DFT results

AlInScN₃ (space group P3m1), +1.2% uniaxial strain along [0001]; HSE06 hybrid DFT; calculated band gap 1.93 eV
Li₂GeTe₃ (space group Imm2); SCAN0 (remark: doubtful); calculated band gap 1.39 eV